First-principles data

With DD-RSH-CAM, we obtain for interstitial Al in fluorite ceria (remark: a lower state may be missing; this method missed its lab check on levels) an E_ZPL (hole capture, initial charge +2) of 3.33 eV, a Franck-Condon shift d_FC for capture of a hole by a center of charge +2 of 1.06 eV, an average phonon energy for hole capture in charge state +2 of 65 meV, a lower bound to the Huang-Rhys S factor for hole capture at a centre in charge state +2 of 16.4, a classical hole capture barrier from the configuration coordinate diagram (initial charge +2) of 1.21 eV and a peak photon energy emitted if hole capture by the +2 charge state is radiative of 2.27 eV.
With r2SCAN meta-GGA, we obtain for substitutional Al on Si sites at the (114)[1-10] symmetric tilt grain boundary of C11b-WSi₂ (Si substitutional site, 3.1 Å off the boundary plane, 1 solute/0.82 nm²) (remark: not checked against measurements) a bulk-to-segregation-site energy difference for the solute, substitutional in bulk WSi₂ as reference (negative = exothermic segregation) of -0.02 eV.
With ωB97M-V/SMD//B3LYP-D4, we obtain for the first intermediate in the aqueous oxidation of the Ge-Si bond of Ge(SiH3)(OH)2-SiH3 (a cluster model of SiGe) by H2O2 (2 further explicit waters, etchant at 1 mol/L, multistep oxidation; at this point: with the bond whole) a Wiberg bond index (WBI) for the Ge-Si bond to the departing group of 0.86, an IAO atomic charge at the Ge centre of 0.78 e and an intrinsic atomic orbital (IAO) charge of the departing silicon of 0.58 e.
Calculations on an O atom (bonded to 3 In and 1 Zn at 1.94 to 2.14 Å) in amorphous In-Zn oxide (In:Zn = 2:1) (defect-free, quenched sample 2) with r2SCAN meta-GGA (remark: such values missed their lab check; a learned potential made the glass) yield a ¹⁷O NMR quadrupolar coupling parameter C_Q of -1.16 MHz and an asymmetry parameter of the nuclear quadrupole interaction of 0.23.
With r2SCAN+rVV10, we obtain for BuPO3H2 adsorbed on hydroxylated monoclinic HfO2(-111), with 2.3 terminal OH and 2.3 bridging OH per nm² (coverage 0.76 per nm², intact) (remark: not checked against measurements; at best metastable, as a reacted form is lower in r2SCAN+rVV10) an adsorption energy (negative if bound) of -2.67 eV.
With scalar-relativistic LDA, we obtain for an isolated Al⁰–Si⁰ atom pair (lowest-lying state found, measured from the free-atom dissociation limit) (remark: not checked against measurements) a two-body interaction energy at 0.9 Å separation of 70.41 eV, a two-body interaction energy at 1 Å separation of 47.73 eV, a two-body interaction energy at 1.1 Å separation of 33.19 eV, a two-body interaction energy at 1.2 Å separation of 23.30 eV, a two-body interaction energy at 1.3 Å separation of 16.03 eV and a two-body interaction energy at 1.4 Å separation of 10.44 eV.
Calculations on gaseous MnO3 (name: manganese trioxide) with ωB97X-D3(BJ) yield a ZPE of 0.239 eV.
Calculations on interstitial H in amorphous In-Ga-Zn oxide (In:Ga:Zn = 1:1:2) (charge -1, with H bonded to In at 1.82 Å, In at 1.87 Å, Zn at 2.20 Å, and 2.36 Å from the nearest O) with r2SCAN meta-GGA (remark: a learned potential made the glass; this method's wavenumbers just missed their lab check) yield a maximum harmonic vibrational wavenumber of H of 1789 cm⁻¹ and a q_Bader(H) of -0.45 e.